Relaxed structures from a DFT study of the reaction Al(CH3)2Cl* → Al(CH3)Cl* + CH3* on Al/Co-terminated CoAl(110) precovered with 6.6 Cl per nm²

They can include metastable forms and reference structures, such as a clean host or a free molecule. Learned potentials proposed many of the starting structures, and made any amorphous part.

A slab (Al32Cl6Co32), relaxed in rev-vdW-DF2 with the first 32 atoms held:
70
Lattice="9.8332 0 0 -3.2777 9.2708 0 0 0 25" pbc="T T F"
Al 0 0 6
Co 2.458 0 6
Al 4.917 0 6
Co 7.375 0 6
Co -0.819 2.318 6
Al 1.639 2.318 6
Co 4.097 2.318 6
Al 6.555 2.318 6
Al -1.639 4.635 6
Co 0.819 4.635 6
Al 3.278 4.635 6
Co 5.736 4.635 6
Co -2.458 6.953 6
Al 0 6.953 6
Co 2.458 6.953 6
Al 4.917 6.953 6
Co 0.819 1.159 8.007
Al 3.278 1.159 8.007
Co 5.736 1.159 8.007
Al 8.194 1.159 8.007
Al 0 3.477 8.007
Co 2.458 3.477 8.007
Al 4.917 3.477 8.007
Co 7.375 3.477 8.007
Co -0.819 5.794 8.007
Al 1.639 5.794 8.007
Co 4.097 5.794 8.007
Al 6.555 5.794 8.007
Al -1.639 8.112 8.007
Co 0.819 8.112 8.007
Al 3.278 8.112 8.007
Co 5.736 8.112 8.007
Co 2.449 0.015 10.009
Al 4.919 0.009 9.979
Al 9.825 0 9.972
Al 1.635 2.326 10.033
Co 4.105 2.314 10.008
Al 6.56 2.32 10.01
Co 9.008 2.324 10.021
Al -1.638 4.638 10.005
Co 0.82 4.634 10.035
Al 3.276 4.637 9.998
Co 5.733 4.633 10.012
Co 7.371 6.949 9.998
Al -0.01 6.953 10
Co 2.45 6.963 10.02
Al 4.906 6.951 10.05
Co 4.1 9.265 10.036
Co 0.729 1.107 11.907
Co 5.65 1.168 11.907
Co 7.307 3.576 11.929
Co -0.904 5.844 11.929
Co 0.853 8.143 11.867
Co 2.459 3.562 11.955
Co 3.984 5.759 11.987
Co 5.796 8.187 11.952
Al 3.188 1.218 12.107
Al 8.111 1.226 12.102
Al 0.025 3.45 12.138
Al 4.95 3.439 12.093
Al 1.563 5.847 12.107
Al 6.483 5.851 12.087
Al -1.6 8.111 12.073
Al 3.325 8.076 12.154
Cl 9.76 0.05 13.836
Cl 8.198 2.997 13.935
Cl 3.628 4.377 13.859
Cl -0.058 8.842 13.916
Cl 6.353 0.335 13.952
Cl 0.196 5.593 13.983
